Relaxed structures from a DFT study of the reaction SiH3* → SiH2* + H* (decomposition of an adsorbed fragment; the group's H moves to a surface Ge atom that is three or more bonds from its site, and its Si atom bonds to a surface Ge atom that is two bonds from its site) at the two atoms of one dimer (Ge-SiH3 and Ge-H) on otherwise clean Ge(001)-2×1, strained by +1.5% in its plane

They can include metastable forms and reference structures, such as a clean host or a free molecule. Learned potentials proposed many of the starting structures, and made any amorphous part.

A slab (Ge112H36Si), relaxed in r2SCAN+rVV10 with the first 64 atoms held:
149
Lattice="16.241 0 0 0 16.241 0 0 0 25" pbc="T T F"
H 2.03 0.848 6
H 6.09 0.848 6
H 10.151 0.848 6
H 14.211 0.848 6
H 2.03 3.212 6
H 6.09 3.212 6
H 10.151 3.212 6
H 14.211 3.212 6
H 2.03 4.908 6
H 6.09 4.908 6
H 10.151 4.908 6
H 14.211 4.908 6
H 2.03 7.272 6
H 6.09 7.272 6
H 10.151 7.272 6
H 14.211 7.272 6
H 2.03 8.969 6
H 6.09 8.969 6
H 10.151 8.969 6
H 14.211 8.969 6
H 2.03 11.333 6
H 6.09 11.333 6
H 10.151 11.333 6
H 14.211 11.333 6
H 2.03 13.029 6
H 6.09 13.029 6
H 10.151 13.029 6
H 14.211 13.029 6
H 2.03 15.393 6
H 6.09 15.393 6
H 10.151 15.393 6
H 14.211 15.393 6
Ge 2.03 2.03 6.987
Ge 6.09 2.03 6.987
Ge 10.151 2.03 6.987
Ge 14.211 2.03 6.987
Ge 2.03 6.09 6.987
Ge 6.09 6.09 6.987
Ge 10.151 6.09 6.987
Ge 14.211 6.09 6.987
Ge 2.03 10.151 6.987
Ge 6.09 10.151 6.987
Ge 10.151 10.151 6.987
Ge 14.211 10.151 6.987
Ge 2.03 14.211 6.987
Ge 6.09 14.211 6.987
Ge 10.151 14.211 6.987
Ge 14.211 14.211 6.987
Ge 0 2.03 8.387
Ge 4.06 2.03 8.387
Ge 8.12 2.03 8.387
Ge 12.181 2.03 8.387
Ge 0 6.09 8.387
Ge 4.06 6.09 8.387
Ge 8.12 6.09 8.387
Ge 12.181 6.09 8.387
Ge 0 10.151 8.387
Ge 4.06 10.151 8.387
Ge 8.12 10.151 8.387
Ge 12.181 10.151 8.387
Ge 0 14.211 8.387
Ge 4.06 14.211 8.387
Ge 8.12 14.211 8.387
Ge 12.181 14.211 8.387
Ge 4.074 0 9.786
Ge 8.058 0 9.78
Ge 12.191 -0.001 9.786
Ge 16.175 0 9.779
Ge 4.12 4.059 9.777
Ge 8.107 4.057 9.779
Ge 12.242 4.058 9.779
Ge 16.223 4.061 9.786
Ge 4.071 8.12 9.784
Ge 8.071 8.121 9.777
Ge 12.201 8.12 9.78
Ge 16.175 8.121 9.781
Ge 4.12 12.182 9.777
Ge 8.107 12.184 9.779
Ge 12.242 12.182 9.779
Ge 16.223 12.18 9.786
Ge 1.993 0.001 11.08
Ge 10.112 0 11.088
Ge 2.064 4.062 11.082
Ge 10.18 4.058 11.077
Ge 1.992 8.121 11.084
Ge 10.128 8.12 11.08
Ge 2.064 12.181 11.081
Ge 10.181 12.185 11.077
Ge 6.065 -0.001 11.279
Ge 14.181 0 11.278
Ge 6.118 4.052 11.268
Ge 14.234 4.066 11.283
Ge 6.07 8.12 11.262
Ge 14.183 8.12 11.284
Ge 6.118 12.187 11.268
Ge 14.234 12.174 11.283
Ge 10.196 6.08 12.426
Ge 10.196 10.161 12.425
Ge 2.03 2.032 12.451
Ge 10.155 2.033 12.455
Ge 2.03 6.09 12.457
Ge 2.031 10.153 12.455
Ge 2.03 14.212 12.453
Ge 10.154 14.209 12.459
Ge 6.091 2.03 12.73
Ge 14.212 2.031 12.727
Ge 6.078 6.089 12.705
Ge 14.193 6.09 12.74
Ge 14.193 10.149 12.742
Ge 6.077 10.151 12.706
Ge 6.091 14.21 12.729
Ge 14.213 14.209 12.726
Ge 0.098 1.906 14.042
Ge 8.22 1.894 14.047
Ge 3.962 2.154 14.041
Ge 12.087 2.156 14.046
Ge 3.966 5.964 14.048
Ge 12.05 6.004 14.036
Ge 8.234 6.12 13.964
Ge 0.091 6.214 14.041
Ge 0.093 10.024 14.041
Ge 8.235 10.119 13.963
Ge 12.049 10.237 14.036
Ge 3.964 10.275 14.046
Ge 3.964 14.085 14.043
Ge 12.09 14.085 14.048
Ge 0.098 14.331 14.042
Ge 8.218 14.345 14.049
Ge 11.188 -0.001 14.815
Ge 9.169 4.017 14.828
Ge 0.994 4.061 14.814
Ge 3.069 8.119 14.817
Ge 0.994 12.176 14.816
Ge 9.168 12.221 14.828
Ge 3.064 16.239 14.813
Ge 8.959 8.119 15.231
Ge 11.468 8.121 15.188
Ge 8.785 -0.001 15.633
Ge 3.399 4.057 15.631
Ge 11.556 4.079 15.616
Ge 0.667 8.118 15.626
Ge 3.398 12.182 15.632
Ge 11.556 12.162 15.616
Ge 0.663 16.239 15.625
H 11.906 8.122 16.667
H 6.428 8.158 17.131
Si 7.899 8.126 17.355
H 8.244 6.9 18.118
H 8.294 9.326 18.134

A slab (Ge112H36Si), relaxed in r2SCAN+rVV10 with the first 64 atoms held:
149
Lattice="16.241 0 0 0 16.241 0 0 0 25" pbc="T T F"
H 2.03 0.848 6
H 6.09 0.848 6
H 10.151 0.848 6
H 14.211 0.848 6
H 2.03 3.212 6
H 6.09 3.212 6
H 10.151 3.212 6
H 14.211 3.212 6
H 2.03 4.908 6
H 6.09 4.908 6
H 10.151 4.908 6
H 14.211 4.908 6
H 2.03 7.272 6
H 6.09 7.272 6
H 10.151 7.272 6
H 14.211 7.272 6
H 2.03 8.969 6
H 6.09 8.969 6
H 10.151 8.969 6
H 14.211 8.969 6
H 2.03 11.333 6
H 6.09 11.333 6
H 10.151 11.333 6
H 14.211 11.333 6
H 2.03 13.029 6
H 6.09 13.029 6
H 10.151 13.029 6
H 14.211 13.029 6
H 2.03 15.393 6
H 6.09 15.393 6
H 10.151 15.393 6
H 14.211 15.393 6
Ge 2.03 2.03 6.987
Ge 6.09 2.03 6.987
Ge 10.151 2.03 6.987
Ge 14.211 2.03 6.987
Ge 2.03 6.09 6.987
Ge 6.09 6.09 6.987
Ge 10.151 6.09 6.987
Ge 14.211 6.09 6.987
Ge 2.03 10.151 6.987
Ge 6.09 10.151 6.987
Ge 10.151 10.151 6.987
Ge 14.211 10.151 6.987
Ge 2.03 14.211 6.987
Ge 6.09 14.211 6.987
Ge 10.151 14.211 6.987
Ge 14.211 14.211 6.987
Ge 0 2.03 8.387
Ge 4.06 2.03 8.387
Ge 8.12 2.03 8.387
Ge 12.181 2.03 8.387
Ge 0 6.09 8.387
Ge 4.06 6.09 8.387
Ge 8.12 6.09 8.387
Ge 12.181 6.09 8.387
Ge 0 10.151 8.387
Ge 4.06 10.151 8.387
Ge 8.12 10.151 8.387
Ge 12.181 10.151 8.387
Ge 0 14.211 8.387
Ge 4.06 14.211 8.387
Ge 8.12 14.211 8.387
Ge 12.181 14.211 8.387
Ge 4.074 0 9.785
Ge 8.056 0 9.779
Ge 12.191 -0.001 9.786
Ge 16.174 0 9.778
Ge 4.121 4.059 9.777
Ge 8.107 4.057 9.779
Ge 12.243 4.058 9.779
Ge 16.224 4.061 9.786
Ge 4.071 8.12 9.784
Ge 8.071 8.121 9.776
Ge 12.201 8.12 9.78
Ge 16.174 8.121 9.781
Ge 4.121 12.182 9.777
Ge 8.108 12.185 9.779
Ge 12.244 12.182 9.778
Ge 16.224 12.181 9.786
Ge 1.992 0.001 11.079
Ge 10.111 0 11.087
Ge 2.065 4.062 11.08
Ge 10.18 4.058 11.076
Ge 1.992 8.121 11.083
Ge 10.128 8.12 11.08
Ge 2.066 12.182 11.08
Ge 10.182 12.184 11.076
Ge 6.064 0 11.279
Ge 14.181 -0.001 11.279
Ge 6.119 4.053 11.269
Ge 14.235 4.066 11.282
Ge 6.071 8.12 11.262
Ge 14.183 8.12 11.284
Ge 6.119 12.187 11.268
Ge 14.235 12.174 11.283
Ge 10.197 6.08 12.427
Ge 10.197 10.161 12.425
Ge 2.031 2.031 12.45
Ge 10.156 2.032 12.455
Ge 2.031 6.09 12.456
Ge 2.031 10.154 12.454
Ge 2.031 14.213 12.453
Ge 10.156 14.209 12.459
Ge 6.091 2.03 12.73
Ge 14.214 2.031 12.727
Ge 6.079 6.089 12.705
Ge 14.194 6.09 12.74
Ge 14.194 10.15 12.741
Ge 6.079 10.151 12.706
Ge 6.092 14.21 12.729
Ge 14.214 14.209 12.726
Ge 0.099 1.905 14.043
Ge 8.221 1.893 14.047
Ge 3.962 2.153 14.041
Ge 12.09 2.156 14.046
Ge 3.966 5.963 14.046
Ge 12.052 6.004 14.036
Ge 8.235 6.12 13.966
Ge 0.092 6.214 14.041
Ge 0.093 10.024 14.041
Ge 8.236 10.12 13.965
Ge 12.051 10.238 14.036
Ge 3.965 10.276 14.045
Ge 3.965 14.084 14.043
Ge 12.092 14.085 14.049
Ge 0.099 14.332 14.042
Ge 8.219 14.347 14.05
Ge 11.19 -0.001 14.816
Ge 9.172 4.017 14.826
Ge 0.994 4.061 14.815
Ge 3.069 8.119 14.814
Ge 0.995 12.176 14.815
Ge 9.172 12.223 14.827
Ge 3.065 16.238 14.812
Ge 8.962 8.12 15.23
Ge 11.47 8.121 15.186
Ge 8.787 0 15.635
Ge 3.399 4.056 15.631
Ge 11.559 4.078 15.619
Ge 0.668 8.118 15.626
Ge 3.4 12.181 15.633
Ge 11.558 12.162 15.62
Ge 0.664 16.239 15.628
H 11.906 8.122 16.665
H 6.469 8.139 17.197
Si 7.946 8.125 17.376
H 8.331 6.908 18.135
H 8.352 9.335 18.136

A slab (Ge112H36Si), relaxed in r2SCAN+rVV10 with the first 64 atoms held:
149
Lattice="16.241 0 0 0 16.241 0 0 0 25" pbc="T T F"
H 2.03 0.848 6
H 6.09 0.848 6
H 10.151 0.848 6
H 14.211 0.848 6
H 2.03 3.212 6
H 6.09 3.212 6
H 10.151 3.212 6
H 14.211 3.212 6
H 2.03 4.908 6
H 6.09 4.908 6
H 10.151 4.908 6
H 14.211 4.908 6
H 2.03 7.272 6
H 6.09 7.272 6
H 10.151 7.272 6
H 14.211 7.272 6
H 2.03 8.969 6
H 6.09 8.969 6
H 10.151 8.969 6
H 14.211 8.969 6
H 2.03 11.333 6
H 6.09 11.333 6
H 10.151 11.333 6
H 14.211 11.333 6
H 2.03 13.029 6
H 6.09 13.029 6
H 10.151 13.029 6
H 14.211 13.029 6
H 2.03 15.393 6
H 6.09 15.393 6
H 10.151 15.393 6
H 14.211 15.393 6
Ge 2.03 2.03 6.987
Ge 6.09 2.03 6.987
Ge 10.151 2.03 6.987
Ge 14.211 2.03 6.987
Ge 2.03 6.09 6.987
Ge 6.09 6.09 6.987
Ge 10.151 6.09 6.987
Ge 14.211 6.09 6.987
Ge 2.03 10.151 6.987
Ge 6.09 10.151 6.987
Ge 10.151 10.151 6.987
Ge 14.211 10.151 6.987
Ge 2.03 14.211 6.987
Ge 6.09 14.211 6.987
Ge 10.151 14.211 6.987
Ge 14.211 14.211 6.987
Ge 0 2.03 8.387
Ge 4.06 2.03 8.387
Ge 8.12 2.03 8.387
Ge 12.181 2.03 8.387
Ge 0 6.09 8.387
Ge 4.06 6.09 8.387
Ge 8.12 6.09 8.387
Ge 12.181 6.09 8.387
Ge 0 10.151 8.387
Ge 4.06 10.151 8.387
Ge 8.12 10.151 8.387
Ge 12.181 10.151 8.387
Ge 0 14.211 8.387
Ge 4.06 14.211 8.387
Ge 8.12 14.211 8.387
Ge 12.181 14.211 8.387
Ge 4.088 0.006 9.795
Ge 8.071 -0.001 9.8
Ge 12.176 0.008 9.801
Ge 16.179 0.005 9.775
Ge 12.256 4.044 9.766
Ge 4.118 4.051 9.767
Ge 8.113 4.051 9.78
Ge 16.228 4.06 9.788
Ge 4.075 8.127 9.774
Ge 8.083 8.13 9.783
Ge 12.232 8.138 9.756
Ge 16.195 8.12 9.771
Ge 4.117 12.178 9.784
Ge 8.075 12.178 9.774
Ge 12.201 12.171 9.796
Ge 16.215 12.18 9.785
Ge 10.183 8.135 11.049
Ge 1.996 0.005 11.078
Ge 10.203 4.004 11.055
Ge 2.07 4.062 11.08
Ge 2.003 8.117 11.081
Ge 2.054 12.183 11.082
Ge 10.118 12.15 11.104
Ge 10.116 0.035 11.156
Ge 6.104 4.033 11.248
Ge 6.078 0.022 11.308
Ge 14.18 0.029 11.267
Ge 14.239 4.064 11.277
Ge 6.064 8.13 11.25
Ge 14.206 8.103 11.257
Ge 6.108 12.18 11.296
Ge 14.21 12.174 11.272
Ge 10.285 6.071 12.284
Ge 2.018 10.15 12.447
Ge 2.02 2.033 12.453
Ge 2.05 6.09 12.461
Ge 10.06 10.125 12.491
Ge 2.022 14.216 12.45
Ge 10.059 14.182 12.455
Ge 10.072 2.066 12.573
Ge 6.08 6.081 12.631
Ge 14.186 2.045 12.745
Ge 14.203 6.092 12.726
Ge 6.069 10.129 12.743
Ge 14.225 10.134 12.705
Ge 6.077 14.222 12.739
Ge 14.24 14.224 12.687
Ge 6.113 2.057 12.784
Ge 8.317 6.065 13.638
Ge 0.086 1.913 14.042
Ge 3.955 2.164 14.041
Ge 4.002 5.959 14.043
Ge 12.052 5.97 13.983
Ge 0.098 6.21 14.028
Ge 0.095 10.011 14.05
Ge 12.073 10.059 13.987
Ge 3.941 10.27 14.04
Ge 3.947 14.094 14.043
Ge 0.095 14.344 14.047
Ge 12.103 14.296 13.985
Ge 12.075 2.273 14.098
Ge 8.168 10.031 14.124
Ge 8.193 14.342 14.064
Ge 8.197 2.092 14.219
Ge 3.055 0.013 14.817
Ge 11.068 0.159 14.81
Ge 0.998 4.064 14.815
Ge 3.073 8.102 14.811
Ge 0.98 12.177 14.807
Ge 11.234 12.19 14.829
Ge 8.854 7.852 15.245
Ge 11.356 8.008 15.186
Ge 8.745 12.199 15.204
Ge 8.973 4.316 15.253
Ge 0.651 0.011 15.633
Ge 8.718 0.029 15.637
Ge 3.402 4.063 15.632
Ge 0.668 8.099 15.629
Ge 3.379 12.182 15.623
Ge 11.521 4.181 15.676
H 11.902 8.075 16.626
H 6.621 6.104 16.683
H 8.558 12.211 16.733
Si 8.111 6.06 16.767
H 8.491 6.125 18.209

A slab (Ge112H38Si), relaxed in r2SCAN+rVV10 with the first 64 atoms held:
151
Lattice="16.241 0 0 0 16.241 0 0 0 25" pbc="T T F"
H 2.03 0.848 6
H 6.09 0.848 6
H 10.151 0.848 6
H 14.211 0.848 6
H 2.03 3.212 6
H 6.09 3.212 6
H 10.151 3.212 6
H 14.211 3.212 6
H 2.03 4.908 6
H 6.09 4.908 6
H 10.151 4.908 6
H 14.211 4.908 6
H 2.03 7.272 6
H 6.09 7.272 6
H 10.151 7.272 6
H 14.211 7.272 6
H 2.03 8.969 6
H 6.09 8.969 6
H 10.151 8.969 6
H 14.211 8.969 6
H 2.03 11.333 6
H 6.09 11.333 6
H 10.151 11.333 6
H 14.211 11.333 6
H 2.03 13.029 6
H 6.09 13.029 6
H 10.151 13.029 6
H 14.211 13.029 6
H 2.03 15.393 6
H 6.09 15.393 6
H 10.151 15.393 6
H 14.211 15.393 6
Ge 2.03 2.03 6.987
Ge 6.09 2.03 6.987
Ge 10.151 2.03 6.987
Ge 14.211 2.03 6.987
Ge 2.03 6.09 6.987
Ge 6.09 6.09 6.987
Ge 10.151 6.09 6.987
Ge 14.211 6.09 6.987
Ge 2.03 10.151 6.987
Ge 6.09 10.151 6.987
Ge 10.151 10.151 6.987
Ge 14.211 10.151 6.987
Ge 2.03 14.211 6.987
Ge 6.09 14.211 6.987
Ge 10.151 14.211 6.987
Ge 14.211 14.211 6.987
Ge 0 2.03 8.387
Ge 4.06 2.03 8.387
Ge 8.12 2.03 8.387
Ge 12.181 2.03 8.387
Ge 0 6.09 8.387
Ge 4.06 6.09 8.387
Ge 8.12 6.09 8.387
Ge 12.181 6.09 8.387
Ge 0 10.151 8.387
Ge 4.06 10.151 8.387
Ge 8.12 10.151 8.387
Ge 12.181 10.151 8.387
Ge 0 14.211 8.387
Ge 4.06 14.211 8.387
Ge 8.12 14.211 8.387
Ge 12.181 14.211 8.387
Ge 4.087 0.003 9.799
Ge 8.066 0.004 9.792
Ge 12.175 0.008 9.796
Ge 16.176 0.002 9.78
Ge 12.252 4.045 9.759
Ge 4.116 4.051 9.767
Ge 8.104 4.053 9.77
Ge 16.231 4.058 9.784
Ge 4.075 8.128 9.777
Ge 8.079 8.125 9.773
Ge 12.225 8.136 9.756
Ge 16.192 8.123 9.773
Ge 4.124 12.178 9.788
Ge 8.097 12.179 9.786
Ge 12.203 12.171 9.8
Ge 16.214 12.18 9.792
Ge 10.194 4.019 11.037
Ge 10.165 8.161 11.035
Ge 1.994 0 11.081
Ge 10.108 0.02 11.132
Ge 2.069 4.062 11.082
Ge 2.002 8.123 11.082
Ge 2.059 12.184 11.083
Ge 10.138 12.156 11.13
Ge 6.104 4.034 11.249
Ge 6.082 0.008 11.311
Ge 14.173 0.004 11.273
Ge 14.236 4.059 11.266
Ge 6.069 8.141 11.25
Ge 14.2 8.129 11.26
Ge 6.121 12.179 11.297
Ge 14.208 12.172 11.284
Ge 10.266 6.091 12.258
Ge 2.022 2.031 12.452
Ge 10.078 2.063 12.51
Ge 2.054 6.093 12.456
Ge 10.105 10.109 12.495
Ge 2.022 10.154 12.454
Ge 2.023 14.213 12.458
Ge 10.098 14.212 12.459
Ge 6.076 6.088 12.626
Ge 14.208 2.035 12.727
Ge 14.245 6.094 12.694
Ge 14.193 10.141 12.74
Ge 14.207 14.213 12.721
Ge 6.107 2.049 12.775
Ge 6.095 10.135 12.755
Ge 6.103 14.211 12.755
Ge 8.312 6.083 13.639
Ge 12.08 6.098 13.907
Ge 12.06 2.095 14.031
Ge 3.954 2.155 14.041
Ge 4.001 5.963 14.042
Ge 0.113 6.212 14.035
Ge 0.089 10.016 14.049
Ge 12.028 10.127 14.014
Ge 3.955 10.274 14.042
Ge 3.96 14.084 14.047
Ge 12.055 14.171 14.005
Ge 0.093 1.904 14.05
Ge 8.213 10.069 14.117
Ge 0.088 14.332 14.05
Ge 8.238 14.291 14.067
Ge 8.217 2.031 14.174
Ge 1.003 4.059 14.814
Ge 3.078 8.111 14.81
Ge 0.986 12.173 14.817
Ge 3.06 16.239 14.819
Ge 11.069 0.014 14.868
Ge 11.35 4.15 15.206
Ge 8.849 4.285 15.233
Ge 8.884 7.867 15.238
Ge 11.383 8.059 15.203
Ge 11.352 12.156 15.248
Ge 8.847 12.188 15.255
Ge 8.707 0.001 15.643
Ge 3.408 4.06 15.628
Ge 0.674 8.108 15.63
Ge 3.387 12.178 15.631
Ge 0.656 16.238 15.635
H 11.917 4.18 16.638
H 11.923 8 16.644
H 8.399 12.202 16.728
H 11.904 12.187 16.685
H 6.696 6.093 16.777
Si 8.188 6.082 16.784
H 8.646 6.081 18.203

A slab (Ge112H36Si), relaxed in r2SCAN+rVV10 with the first 64 atoms held:
149
Lattice="16.241 0 0 0 16.241 0 0 0 25" pbc="T T F"
H 2.03 0.848 6
H 6.09 0.848 6
H 10.151 0.848 6
H 14.211 0.848 6
H 2.03 3.212 6
H 6.09 3.212 6
H 10.151 3.212 6
H 14.211 3.212 6
H 2.03 4.908 6
H 6.09 4.908 6
H 10.151 4.908 6
H 14.211 4.908 6
H 2.03 7.272 6
H 6.09 7.272 6
H 10.151 7.272 6
H 14.211 7.272 6
H 2.03 8.969 6
H 6.09 8.969 6
H 10.151 8.969 6
H 14.211 8.969 6
H 2.03 11.333 6
H 6.09 11.333 6
H 10.151 11.333 6
H 14.211 11.333 6
H 2.03 13.029 6
H 6.09 13.029 6
H 10.151 13.029 6
H 14.211 13.029 6
H 2.03 15.393 6
H 6.09 15.393 6
H 10.151 15.393 6
H 14.211 15.393 6
Ge 2.03 2.03 6.987
Ge 6.09 2.03 6.987
Ge 10.151 2.03 6.987
Ge 14.211 2.03 6.987
Ge 2.03 6.09 6.987
Ge 6.09 6.09 6.987
Ge 10.151 6.09 6.987
Ge 14.211 6.09 6.987
Ge 2.03 10.151 6.987
Ge 6.09 10.151 6.987
Ge 10.151 10.151 6.987
Ge 14.211 10.151 6.987
Ge 2.03 14.211 6.987
Ge 6.09 14.211 6.987
Ge 10.151 14.211 6.987
Ge 14.211 14.211 6.987
Ge 0 2.03 8.387
Ge 4.06 2.03 8.387
Ge 8.12 2.03 8.387
Ge 12.181 2.03 8.387
Ge 0 6.09 8.387
Ge 4.06 6.09 8.387
Ge 8.12 6.09 8.387
Ge 12.181 6.09 8.387
Ge 0 10.151 8.387
Ge 4.06 10.151 8.387
Ge 8.12 10.151 8.387
Ge 12.181 10.151 8.387
Ge 0 14.211 8.387
Ge 4.06 14.211 8.387
Ge 8.12 14.211 8.387
Ge 12.181 14.211 8.387
Ge 4.088 0.004 9.797
Ge 8.068 0.004 9.793
Ge 12.172 0.008 9.8
Ge 16.177 0.001 9.778
Ge 12.252 4.045 9.76
Ge 4.116 4.051 9.766
Ge 8.103 4.054 9.771
Ge 16.232 4.058 9.783
Ge 4.074 8.129 9.773
Ge 8.08 8.125 9.775
Ge 12.223 8.136 9.758
Ge 16.192 8.123 9.772
Ge 4.125 12.178 9.788
Ge 8.097 12.18 9.787
Ge 12.203 12.172 9.801
Ge 16.214 12.18 9.791
Ge 10.194 4.016 11.039
Ge 10.168 8.165 11.047
Ge 1.995 0.002 11.079
Ge 10.107 0.022 11.145
Ge 2.069 4.062 11.081
Ge 2.002 8.123 11.081
Ge 2.06 12.185 11.081
Ge 10.139 12.162 11.132
Ge 6.103 4.033 11.249
Ge 6.064 8.142 11.245
Ge 6.08 0.008 11.307
Ge 14.175 0.002 11.27
Ge 14.238 4.058 11.264
Ge 14.201 8.127 11.257
Ge 6.122 12.179 11.299
Ge 14.211 12.172 11.283
Ge 10.26 6.084 12.261
Ge 2.022 2.032 12.45
Ge 10.069 2.075 12.528
Ge 2.052 6.093 12.454
Ge 10.097 10.125 12.507
Ge 2.022 10.154 12.451
Ge 2.024 14.215 12.456
Ge 10.088 14.207 12.475
Ge 6.068 6.091 12.62
Ge 14.215 2.033 12.723
Ge 14.246 6.093 12.692
Ge 14.197 10.14 12.736
Ge 14.211 14.212 12.718
Ge 6.105 2.046 12.775
Ge 6.093 10.132 12.753
Ge 6.1 14.214 12.753
Ge 8.3 6.089 13.637
Ge 12.089 6.082 13.914
Ge 0.095 1.901 14.049
Ge 12.077 2.093 14.036
Ge 3.953 2.153 14.04
Ge 3.999 5.962 14.04
Ge 0.112 6.21 14.032
Ge 0.09 10.013 14.046
Ge 12.041 10.13 14.02
Ge 3.954 10.272 14.039
Ge 3.96 14.084 14.045
Ge 12.071 14.153 14.014
Ge 0.09 14.331 14.046
Ge 8.202 10.067 14.127
Ge 8.224 14.299 14.077
Ge 8.204 2.025 14.186
Ge 11.085 0.004 14.847
Ge 1.001 4.056 14.814
Ge 3.077 8.11 14.808
Ge 0.985 12.171 14.813
Ge 3.058 16.237 14.817
Ge 11.353 4.137 15.231
Ge 8.831 4.285 15.23
Ge 8.886 7.866 15.237
Ge 11.386 8.055 15.189
Ge 8.832 12.191 15.258
Ge 11.357 12.151 15.284
Ge 8.721 0.001 15.649
Ge 3.406 4.059 15.626
Ge 0.672 8.106 15.627
Ge 3.386 12.177 15.628
Ge 0.655 16.235 15.634
H 11.924 8.003 16.632
H 8.368 12.204 16.727
H 6.692 6.107 16.788
Si 8.184 6.084 16.784
H 8.654 6.083 18.2

A slab (Ge112H36Si), relaxed in r2SCAN+rVV10 with the first 64 atoms held:
149
Lattice="16.241 0 0 0 16.241 0 0 0 25" pbc="T T F"
H 2.03 0.848 6
H 6.09 0.848 6
H 10.151 0.848 6
H 14.211 0.848 6
H 2.03 3.212 6
H 6.09 3.212 6
H 10.151 3.212 6
H 14.211 3.212 6
H 2.03 4.908 6
H 6.09 4.908 6
H 10.151 4.908 6
H 14.211 4.908 6
H 2.03 7.272 6
H 6.09 7.272 6
H 10.151 7.272 6
H 14.211 7.272 6
H 2.03 8.969 6
H 6.09 8.969 6
H 10.151 8.969 6
H 14.211 8.969 6
H 2.03 11.333 6
H 6.09 11.333 6
H 10.151 11.333 6
H 14.211 11.333 6
H 2.03 13.029 6
H 6.09 13.029 6
H 10.151 13.029 6
H 14.211 13.029 6
H 2.03 15.393 6
H 6.09 15.393 6
H 10.151 15.393 6
H 14.211 15.393 6
Ge 2.03 2.03 6.987
Ge 6.09 2.03 6.987
Ge 10.151 2.03 6.987
Ge 14.211 2.03 6.987
Ge 2.03 6.09 6.987
Ge 6.09 6.09 6.987
Ge 10.151 6.09 6.987
Ge 14.211 6.09 6.987
Ge 2.03 10.151 6.987
Ge 6.09 10.151 6.987
Ge 10.151 10.151 6.987
Ge 14.211 10.151 6.987
Ge 2.03 14.211 6.987
Ge 6.09 14.211 6.987
Ge 10.151 14.211 6.987
Ge 14.211 14.211 6.987
Ge 0 2.03 8.387
Ge 4.06 2.03 8.387
Ge 8.12 2.03 8.387
Ge 12.181 2.03 8.387
Ge 0 6.09 8.387
Ge 4.06 6.09 8.387
Ge 8.12 6.09 8.387
Ge 12.181 6.09 8.387
Ge 0 10.151 8.387
Ge 4.06 10.151 8.387
Ge 8.12 10.151 8.387
Ge 12.181 10.151 8.387
Ge 0 14.211 8.387
Ge 4.06 14.211 8.387
Ge 8.12 14.211 8.387
Ge 12.181 14.211 8.387
Ge 4.086 0.005 9.806
Ge 8.069 0.004 9.792
Ge 12.16 0.007 9.805
Ge 16.161 0.002 9.786
Ge 12.238 4.042 9.756
Ge 4.117 4.056 9.776
Ge 8.115 4.051 9.772
Ge 16.213 4.058 9.782
Ge 4.106 8.127 9.761
Ge 8.09 8.124 9.771
Ge 12.213 8.139 9.754
Ge 16.191 8.123 9.775
Ge 4.123 12.172 9.795
Ge 8.104 12.181 9.782
Ge 12.197 12.175 9.792
Ge 16.199 12.18 9.788
Ge 2.032 8.118 11.046
Ge 1.983 0.001 11.086
Ge 10.196 4.009 11.055
Ge 2.047 4.055 11.081
Ge 10.163 8.149 11.052
Ge 2.038 12.187 11.083
Ge 10.143 12.161 11.133
Ge 10.094 0.038 11.154
Ge 6.116 4.032 11.249
Ge 6.088 0.022 11.31
Ge 14.163 0.009 11.287
Ge 14.223 4.041 11.258
Ge 6.087 8.131 11.251
Ge 14.195 8.123 11.255
Ge 6.133 12.181 11.292
Ge 14.2 12.19 11.278
Ge 10.298 6.079 12.274
Ge 2.136 6.109 12.43
Ge 2.104 10.129 12.426
Ge 2.032 2.03 12.472
Ge 10.133 10.121 12.505
Ge 2.035 14.213 12.472
Ge 10.142 14.209 12.473
Ge 10.088 2.07 12.557
Ge 6.117 6.076 12.632
Ge 14.149 2.038 12.748
Ge 14.129 6.083 12.675
Ge 6.122 10.141 12.74
Ge 14.104 10.148 12.709
Ge 6.125 14.217 12.741
Ge 14.167 14.216 12.736
Ge 6.157 2.055 12.786
Ge 8.347 6.06 13.647
Ge 0.051 6.031 13.936
Ge 0.061 1.877 14.039
Ge 3.993 2.156 14.037
Ge 4.032 5.971 14.02
Ge 12.033 5.968 14.009
Ge 0.038 10.189 13.955
Ge 3.985 10.265 14.022
Ge 3.989 14.102 14.043
Ge 0.065 14.367 14.043
Ge 12.048 2.224 14.111
Ge 8.208 10.02 14.15
Ge 12 10.21 14.092
Ge 12.051 14.108 14.076
Ge 8.234 14.364 14.086
Ge 8.239 2.088 14.225
Ge 3.08 0.012 14.823
Ge 11.166 0.051 14.823
Ge 1.107 3.966 14.799
Ge 0.993 8.105 14.782
Ge 1.092 12.266 14.795
Ge 9.156 12.204 14.875
Ge 3.488 8.114 15.14
Ge 8.932 7.835 15.249
Ge 11.435 8.053 15.181
Ge 9 4.313 15.265
Ge 0.672 0.003 15.628
Ge 3.481 4.074 15.618
Ge 3.462 12.173 15.612
Ge 11.545 12.173 15.639
Ge 8.798 0.045 15.655
Ge 11.547 4.157 15.697
H 6.637 6.121 16.645
H 11.922 8.02 16.645
H 3.658 8.114 16.672
Si 8.126 6.069 16.767
H 8.463 6.126 18.22
